First-principles data

## reaction Ru(EtCp)2* → Ru(EtCp)* + (EtCp)* on Ru(0001)
harmonic transition-state theory on optB88-vdW//rev-vdW-DF2 results
remark: the same calculation in rev-vdW-DF2 missed its lab check on barriers; the path may rise further; only an estimate, as no saddle converged
log10 of the rate constant of the forward reaction in s⁻¹ at 200 °C: -3.2
log10 of the rate constant of the forward reaction in s⁻¹ at 300 °C: -0.3
log10 of the rate constant of the forward reaction in s⁻¹ at 400 °C: 1.7
log10 k_b (s⁻¹ per site, unit coverages) at 300 °C: -20.7
log10 of the fraction of gas-phase collisions with the surface that lead to reaction at 300 °C: -5.1

## reaction NH3* + F* → NH2* + HF* on Rh(111) precovered with 6.0 N per nm², 1.01 nm² surface supercell
harmonic transition-state theory on optB88-vdW//rev-vdW-DF2 results
remark: the same calculation in rev-vdW-DF2 missed its lab check on clean surfaces' barriers; the layer has a lower arrangement that the search missed; a lower minimum lies just before the saddle
200 °C forward rate constant per site at unit coverages, log10(k/s⁻¹): 3.5
300 °C forward rate constant per site at unit coverages, log10(k/s⁻¹): 5.1
400 °C forward rate constant per site at unit coverages, log10(k/s⁻¹): 6.2

## HCO* → CH* + O* on Mo(110)
harmonic transition-state theory on rev-vdW-DF2 results
remark: this method missed its lab check on barriers
log10 of the rate constant of the forward reaction in s⁻¹ at 200 °C: 10.3
log10 of the rate constant of the forward reaction in s⁻¹ at 300 °C: 10.8
log10 of the rate constant of the forward reaction in s⁻¹ at 400 °C: 11.2
log10 k_b (s⁻¹ per site, unit coverages) at 300 °C: -5.7

## CH2* → CH* + H* on Ir(211)
harmonic transition-state theory on r²SCAN+rVV10//rev-vdW-DF2 results
remark: the same calculation in rev-vdW-DF2 missed its lab check on barriers
log10 of the rate constant of the forward reaction in s⁻¹ at 200 °C: 8.5
log10 of the rate constant of the forward reaction in s⁻¹ at 300 °C: 9.3
log10 of the rate constant of the forward reaction in s⁻¹ at 400 °C: 9.8
log10 k_b (s⁻¹ per site, unit coverages) at 300 °C: 4.3

## reaction MoO2Br2* + Si* → MoO2Br* + SiBr* on Si-terminated hexagonal MoSi2(10-11)
harmonic transition-state theory on r²SCAN+rVV10//rev-vdW-DF2 results
remark: the same calculation in rev-vdW-DF2 missed its lab check on barriers
200 °C forward rate constant per site at unit coverages, log10(k/s⁻¹): 1.2
300 °C forward rate constant per site at unit coverages, log10(k/s⁻¹): 3.2
400 °C forward rate constant per site at unit coverages, log10(k/s⁻¹): 4.5
log10 k_b (s⁻¹ per site, unit coverages) at 300 °C: 1.4

## surface step AlH2(N(CH3)2)* → AlH(N(CH3)2)* + H* on the Al/Co-terminated CoAl(110) surface
harmonic transition-state theory on r²SCAN+rVV10//rev-vdW-DF2 results
remark: the same calculation in rev-vdW-DF2 missed its lab check on barriers; the slab's lower magnetic state isn't used
log10 of the rate constant of the forward reaction in s⁻¹ at 200 °C: 13.0
log10 of the rate constant of the forward reaction in s⁻¹ at 300 °C: 13.1
log10 of the rate constant of the forward reaction in s⁻¹ at 400 °C: 13.1
log10 k_b (s⁻¹ per site, unit coverages) at 300 °C: 11.8
log10 of the fraction of gas-phase collisions with the surface that lead to reaction at 300 °C: 0.0